PaO2 in Fm-3m, (110) surface, 7.6 Å film; PET-OMat-S (machine-learned potential); E_surf: 1.1 J m-2
Ti₅AlPb₂ in I4/mcm, (101) facet, 9.3 Å film; SevenNet-l3i5 (machine-learned potential); E_surf: 1.1 J m-2
Ta₂Nb in I4/mmm, (100) facet, 6.6 Å film; PBEsol; E_surf: 2.9 J m-2
BaSrRhO₃ in C2/m, (100) facet, 13.0 Å film; PBEsol; E_surf: 0.6 J m-2
ThNiSi in I4₁md, (110) facet, 10.0 Å film; MS-PBEl (remark: doubtful: it includes the strain energy of another functional's geometry); E_surf: 1.6 J m-2
Y₄N₂Te₃ in C2/m, (010) facet, 4.0 Å film; AM05 (remark: doubtful: it includes the strain energy of another functional's geometry); E_surf: 0.6 J m-2
Ti₂GaC MAX phase in P6₃/mmc, (101̄0) facet, 7.9 Å film; PBEsol; E_surf: 2.8 J m-2
KH₂N in P2₁2₁2, (010) facet, 10.5 Å film; PET-OMAD-S (machine-learned potential); E_surf: 0.1 J m-2
HfNH in F-43m, (110) surface, 10.4 Å film; r2SCAN; E_surf: 1.6 J m-2
RbCuFCl₂ in I4/mcm, (100) facet, 3.6 Å film; LDA (remark: doubtful: it includes the strain energy of another functional's geometry); E_surf: 0.3 J m-2
Y₃Ni₂AuIn₃ in P6̄2m, (101̄0) facet, 19.5 Å film; AM05 (remark: doubtful: it includes the strain energy of another functional's geometry); E_surf: 1.5 J m-2
FePt₂ in I4₁/amd, (001) facet, 5.7 Å film; HISS (remark: doubtful: it includes the strain energy of another functional's geometry); E_surf: 2.2 J m-2
V2MoSi in Ama2, (110) surface, 9.6 Å film; r2SCAN; E_surf: 2.9 J m-2
Sc₂MnNiO₆ in P2₁/c, (010) facet, 5.3 Å film; r2SCAN (remark: not the ground state); E_surf: 1.7 J m-2
La2IrPd in Amm2, (010) surface, 5.9 Å film; PBEsol; E_surf: 1.3 J m-2
CdS in R3m, (112̄0) facet, 10.3 Å film; r2SCAN+D3(BJ); E_surf: 0.6 J m-2